With r²SCAN+rVV10, we obtain for a single Rh adatom on Rh(111) with 1.5% in-plane biaxial tension (remark: this method missed its lab check on metal adatoms; functionals disagree on its spin; the slab's magnetism may be an artefact) an energy of adsorption from the free atom (negative for stable adsorption) of -4.241 eV.
Calculations on the band of the umbrella of CH3 bonded to N (2 modes per cell) at the reacting site after the step O-Hf(C5H5)(NMe2)2* → O-HfH(C5H5)(NMe2)* + MeN=CH2 (earlier: HfCp(NMe2)3 binds at O-H and loses NMe2 as HNMe2) on OH-terminated α-cristobalite SiO2(101) with 4.9 single Si-OH groups per nm² (in-plane cell area of 1.6 nm²) with rev-vdW-DF2 (remark: such values missed their lab check in r2SCAN+rVV10; the product may have lower forms) yield a harmonic vibrational frequency (intensity-weighted average) of 1414 1/cm.
Calculations on an O atom (neighbours Ga at 1.84 Å (which has 4 O), Ga at 1.90 Å (5 O), In at 2.19 Å (4 O); 3.21 Å from the defect) at an O vacancy holding one H (charge 0; as H on metal; the missing O was bonded to 3 In; nearest metals In at 1.9 Å, In at 2.1 Å, Ga at 3.2 Å, In at 3.3 Å and In at 3.5 Å) in amorphous oxide of In and Ga in the atomic ratio 1:1 with DFT (r2SCAN) (remark: a learned potential made the glass; it may ionize in a larger cell; this form is never the stable one in HSE06) yield a s-channel spin population in the atom's projector augmented-wave sphere of 0.011 electrons and an atomic p spin population (PAW sphere) of 0.064 electrons.
With hybrid DFT (HSE06), we obtain for the C(i) defect in 2H-WS2 a distance between C and its nearest neighbor S in the 0 charge state of 1.64 angstrom, a distance between C and its nearest neighbor S in the -1 charge state of 1.66 angstrom and a distance between C and its nearest neighbor S in the -2 charge state of 1.68 angstrom.
With RPBE//rev-vdW-DF2, we obtain for the (10-11) surface of Pd2Si (space group P-62m, hexagonal) (outer planes as cut: Pd/Pd/Pd/Pd at depths of 0.0/0.5/0.8/1.1 Å) (remark: not checked against measurements) a work function of 4.3 eV. Experimentally, Pd2Si (P-62m) has a work function of 5.1 eV (approximate mid-value of reported values).
Calculations on interfacial Al in the Cu(111)/Ti-TiN(111) coincidence interface (Ti-terminated TiN) (lowest-energy interstitial position, area per solute 0.66 nm², commensurate at 4:3 surface cells, twist angle of 30°, in-plane strains of -2.4% and -2.4% in TiN) with DFT (r2SCAN) (remark: not checked against measurements; an idealized interface, with no sites tried inside the TiN) yield a ΔE_seg (bulk Cu substitutional reference, negative = exothermic segregation) of 0.89 eV.
With PBEsol + Boltzmann transport with a constant mean free path, we obtain for B20 RhSi (space group P213) (r2SCAN structure) (remark: the same calculation in r2SCAN missed its lab check; the mean Hall coefficient's sign depends on the scattering that is assumed) an ordinary Hall coefficient R0 in the weak-field limit at 295 K (negative for electron-like carriers) of 3.94 ×10⁻¹⁰ m³/C.
With r²SCAN+rVV10, we obtain for tetragonal P42/nmc HfO2 with Ca substituting 3.12% of the cation sites and charge-compensating vacancies on 1.56% of the O sites (in-plane cell vectors of the polar phase's (111) plane scaled by +2% biaxial strain, own orientation of lowest energy, one special quasi-random Hf31CaO63 cell) (remark: the tetragonal cell is distorted, and is tetragonal only on average) an average volume per cation of 33.65 Å3 and a half the trace of the in-plane stress tensor (tensile positive) of 2.3 GPa.
With DFT (r2SCAN), we obtain for diffusion of the interstitial H along the Σ5 (310)[001] symmetric tilt grain boundary in diamond-cubic Si (charge state +1) (remark: not checked against measurements; no finite-size charge correction) a ΔEm ([001]) of 0.82 eV, a ΔEm ([1-30]) of 0.78 eV and a migration barrier along the easiest direction, referenced to bulk of 0.30 eV.
With a collision-limit estimate on PBE0-D3(BJ), we obtain for the gas-phase reaction SiF3(Me-amd) → SiF2(Me-amd) + F (Me-amd: N,N'-dimethylacetamidinato) (remark: not checked against measurements) a log10 of the upper limit to the high-pressure-limit rate constant (s⁻¹) at 200 °C of -53.1, a log10 of the upper limit to the high-pressure-limit rate constant (s⁻¹) at 300 °C of -40.7 and a log10 of the upper limit to the high-pressure-limit rate constant (s⁻¹) at 400 °C of -32.0.
With RPA@PBEsol//r²SCAN+rVV10, we obtain for HCl adsorbed on θ-TaN(0001), with a full layer of NH in the places of the next N (coverage 1.12 per nm², intact) (remark: not checked against measurements; an idealized termination; at best metastable, as a reacted form is lower in r2SCAN+rVV10) an Ead (negative values indicate attraction to the surface) of -0.26 eV.
Calculations on CH3C(CH2)CH3 adsorbed on the Ru(0001) surface with detailed balance with unit sticking on optB88-vdW//rev-vdW-DF2 (remark: the same calculation in rev-vdW-DF2 missed its lab check on binding energies) yield a log₁₀ of the desorption rate coefficient in s⁻¹ at 200 °C of 3.1, a log₁₀ of the desorption rate coefficient in s⁻¹ at 300 °C of 5.6 and a log₁₀ of the desorption rate coefficient in s⁻¹ at 400 °C of 7.3.
With r²SCAN+rVV10, we obtain for the reaction MoOCl4 → MoOCl3* + Cl* on amorphous TiO2 with 4.1 OH per nm² (1.46 nm² cell) (remark: one patch of a glass that a learned potential made) a dTS(Mo–O) of the bond formed in the reaction of 2.03 angstrom, a dTS(Cl–Ti) of the bond formed in the reaction of 2.49 angstrom, a dTS(Mo–Cl) of the bond cleaved in the reaction of 3.21 angstrom and a lower bound on the imaginary frequency along the reaction coordinate at the transition state of 70 1/cm.
With ωB97M-V/SMD//B3LYP-D4, we obtain for the wet-chemical oxidation of the Ge-Ge bond in a GeF3-GeH3 cluster representing germanium by aqueous HO2⁻ (3 more waters included explicitly, 1 mol dm⁻³ etchant, oxidation proceeds stepwise) (remark: this method missed its lab check) a G(fifth intermediate, adduct) − G(separated reactants) at 25 °C of 8.2 kJ/mol, a Gibbs energy of the sixth transition state relative to the separated reactants (Ge-O forms, Ge-Ge breaks and Ge-O breaks, 25 °C) of 21.7 kJ/mol, a Gibbs energy of the sixth intermediate relative to the separated reactants (with the bond broken and nothing in its place, 25 °C) of -67.5 kJ/mol and a product-complex free energy at 25 °C, referenced to the free reactants of -433.2 kJ/mol.
With HISS, we obtain for N on O's site in amorphous InGaZnO4 of low density (4.75 g/cm³) (at an O site originally bonded to Ga at 1.88 Å, Zn at 2.01 Å, In at 2.26 Å, In at 2.45 Å, Fermi level at the conduction band minimum, against ½N2 and ½O2) (remark: a learned potential made the glass; not checked against measurements, and a related check on crystals missed; a single hole may be bound too weakly; one site in one model) an E^f (q = 0) of 4.53 eV.
Calculations on CH3CHCH2 adsorbed on Si-terminated t-WSi2(112) with detailed balance with unit sticking on rev-vdW-DF2 (remark: this method missed its lab check on binding energies) yield a log₁₀ of the desorption rate coefficient in s⁻¹ at 200 °C of 4.4, a log₁₀ of the desorption rate coefficient in s⁻¹ at 300 °C of 6.7 and a log₁₀ of the desorption rate coefficient in s⁻¹ at 400 °C of 8.3.
Calculations on a Ga atom (bonded to 4 O and 1 H; to 4 O without the defect; 1.72 Å from the defect) at interstitial H (charge -1; as H on metal; nearest metals Zn at 1.7 Å, Ga at 1.7 Å, Zn at 3.1 Å, Ga at 3.2 Å and Zn at 3.2 Å) in amorphous oxide of Ga and Zn in the atomic ratio 5:1 with LAK on r²SCAN geometries (remark: such values missed their lab check; a learned potential made the glass; usually not the lowest form at this charge; includes a lasting rearrangement of the glass) yield a C_Q(⁷¹Ga) of -13.1 MHz.
With PBE0-D3(BJ)//ωB97X-D3(BJ), we obtain for the gas-phase ligand-exchange reaction TiCl4 + BH3 → TiHCl3 + BH2Cl (remark: not checked against measurements) a ΔrH(298 K) of 71.9 kJ/mol.
Calculations on an isolated pair of neutral Be and Ti atoms (lowest electronic state found, relative to the separate atoms) with scalar-relativistic CCSD(T) (remark: not checked against measurements; less sure, as one determinant describes the pair poorly) yield an E_int at R = 2.2 Å of 0.302 eV.
Calculations on monoclinic (P21/c) ZrO2 with Lu on 3.12% of the cation sites and Nb on 3.12% of the cation sites (stress-free, one quasi-random Zr30LuNbO64 cell) with DFT (LDA) (remark: not checked against measurements) yield a mean electronic dielectric constant of 5.34.
Calculations on the reactant complex of the gas-phase reaction MoO2Br2 + SiH3NHSiH3 → MoO2(N(SiH3)2)Br + HBr (singlet; second reactant: a molecular model of an imide bridge; surface modeled: silicon nitride) with PBE0-D3(BJ)//ωB97X-D3(BJ) (remark: not checked against measurements) yield a relative enthalpy ΔH at 298 K (isolated reactants taken as zero) of -35.7 kJ/mol.
With ωB97M-V/SMD//B3LYP-D4, we obtain for aqueous Si-O scission with H2PO4⁻ as the etching species (Si(OH)3-OSi(OH)3 cluster for SiO2) (1 M etchant, 3 more waters treated explicitly, associative channel) (remark: this method missed its lab check) an in vacuo electronic energy contribution to the free energy of activation at 25 °C of 41.4 kJ/mol, a continuum solvation term of the activation Gibbs energy ΔG‡ at 25 °C of 24.1 kJ/mol, a ZPE correction to the activation free energy at 25 °C of -5.0 kJ/mol, a thermal enthalpy term in the activation free energy at 25 °C of -4.1 kJ/mol and an entropy term (-TΔS) of the free energy barrier at 25 °C of 9.5 kJ/mol.
With B2GP-PLYP-D3(BJ)//ωB97X-D3(BJ), we obtain for the gas-phase dissociative electron attachment e⁻ + BMe(NMe2)2 → BMe(NMe2)⁻ + NMe2 (remark: not checked against measurements) an Eth (thermochemical, 0 K) of 4.79 eV.
With PBE0-D3(BJ)//ωB97X-D3(BJ), we obtain for the gas-phase dissociative ionization e⁻ + SiH(NCO) → SiH + NCO⁺ + 2 e⁻ (remark: not checked against measurements) an Eth (thermochemical, 0 K) of 16.38 eV.
Calculations on interstitial F at the (211) twin boundary in θ-CuAl2 (solute coverage of 1.36 nm⁻²) with DFT (r2SCAN) (remark: not checked against measurements; may include another fault beside the boundary) yield a minimum E_seg with respect to an equivalent bulk CuAl2 site (negative if bound) of -0.47 eV.
Calculations on interstitial P in cubic BAs (space group F-43m) with G₀W₀@r²SCAN + r²SCAN relaxation energies (remark: a lower state may be missing; not converged with the cell's size; a charge may not be stable; not checked against measurements) yield a (-/0) acceptor level above the valence band of 0.96 eV.
With HSE06 (partly with r²SCAN force constants) + T-matrix and Boltzmann transport, we obtain for the Zn(Ge) defect in Ge-I (1×10²⁰ cm⁻³ of defects in the -2 charge state, neglecting phonon-carrier scattering) (remark: the same calculation in r2SCAN missed its lab check on dopants that give free carriers) a phonon thermal conductivity at room temperature with mean free paths limited to 20 nm by boundary scattering of 7.51 W m⁻¹ K⁻¹, a phonon thermal conductivity at room temperature with mean free paths limited to 100 nm by boundary scattering of 15.4 W m⁻¹ K⁻¹ and a phonon thermal conductivity at room temperature with mean free paths limited to 1000 nm by boundary scattering of 27.8 W m⁻¹ K⁻¹.
Calculations on a free-standing (-111) slab of monoclinic (P21/c) ZrO2 with 6 cation layers (bare, doped with 1 La for Zr and 1 interstitial H per 44 Å² cell, dopants in the outermost cation layer) with one-shot HSE06 on r²SCAN+rVV10 orbitals and geometries (remark: the same calculation in r2SCAN+rVV10 missed its lab check) yield an energy change on moving La from the middle of the film to the given site (negative if favorable) of -2.663 eV per La.
Calculations on tetragonal P42/nmc Hf0.5Zr0.5O2 with Y substituting 6.25% of the cation sites and charge-compensating vacancies on 1.56% of the O sites (in-plane cell vectors of the polar phase's (001) plane scaled by 0% biaxial strain, own orientation of lowest energy, one special quasi-random Hf15Zr15Y2O63 cell) with DFT (LDA) (remark: the same calculation in r2SCAN+rVV10 missed its lab check; the tetragonal cell is distorted, and is tetragonal only on average) yield a total energy difference with respect to the Pca2_1 ferroelectric film of 19.3 meV per formula unit.
Calculations on an O atom (bonded to 1 In, 1 Ga and 2 Zn at 1.88 to 2.25 Å) in amorphous In-Ga-Zn-O (In:Ga:Zn = 2:2:1) (melt-quench model no. 2, without defects) with HSE06 on r²SCAN geometries (remark: such values missed their lab check; a learned potential made the glass) yield a C_Q(¹⁷O) of -2.01 MHz.
With CCSD(T)//PBE0-D3(BJ), we obtain for the gas-phase reaction SiH3(NSi2H6) → SiH3 + NSi2H6 (NSi2H6: disilylamido) (remark: not checked against measurements) a bond dissociation energy at 298 K (as an enthalpy) of 458.7 kJ/mol.
Calculations on interstitial O in amorphous In-Ga oxide (In:Ga = 2:1) (at a site where it rests at charge 0 as a peroxide ion, with O bonded to Ga at 1.86 Å, In at 2.17 Å, and O bonded to In at 2.22 Å, In at 2.52 Å) with HSE06 (relaxed in HSE06) (remark: a learned potential made the glass; not checked against measurements, and a related check on crystals missed; one site in one model; includes a lasting rearrangement of the glass; a lower form of another sort isn't counted) yield an effective correlation energy U of -1.27 eV.